Simulation summary

crystal	symmetry	case	theory	remark	result
ordered Sc2Mg0.5Zn0.5Ga	#123	-	LDA	doubtful: it includes the strain energy of another functional's geometry	E_mix (ref. Sc2ZnGa and Sc2MgGa, both Fm-3m) 0.833 meV atom⁻¹
BaNiO2	P3121	-	PBEsol	-	heat of formation -1.7 eV per atom
Sn2Ge4Te5S	#6	-	MACE-MPA-0 (machine-learned potential)	-	G_VRH 8.18 GPa; modulus of elasticity (Hill average) 21.02 GPa; highest Γ-point phonon frequency of the simulation cell 243.5 cm-1; E_mix (ref. SnGe2Te3 and SnGe2S3, both P21/m) -1.567 meV atom⁻¹; Voigt-Reuss-Hill Poisson ratio ν_VRH 0.284; isotropic aggregate VP 2.240 km/s
TiS2I2	-	Hf-on-Ti substitution (HfTi) in a sheet, 1 out of 8	r²SCAN	-	conduction band minimum below the vacuum level 5.1 eV